c-indium(III) oxide, Zn_{In}–Fᵢ complex, charge -1, spin 1/2, on the In site with 6 O at a mean 2.18 Å, about C1 symmetry, nucleus: In with 1 F at 2.15 Å and 6 O at 2.15 to 2.28 Å, 2.2 Å from the atom with the most spin by PBEsol on HSE06 geometries -> quadrupole coupling eQVzz/h of ¹¹⁵In -95.8 MHz, net spin on the atom (in its Voronoi cell) -0.002 electrons
IGZO [P2/m, #10], N_{O}–Vac_{In} complex, Ga and Zn ordered in rows, charge -1, spin 1/2, on the In site with 6 O at a mean 2.19 Å and the O site with 1 Ga and 3 In at a mean 2.15 Å, about C1 symmetry, nucleus: In with 5 O at 2.10 to 2.27 Å and 1 N at 2.23 Å, 2.23 Å from the atom with the most spin by r²SCAN on HSE06 geometries (remark: this charge is never the stable one) -> quadrupole coupling eQVzz/h of ¹¹⁵In -84.1 MHz, net spin on the atom (in its Voronoi cell) -0.003 electrons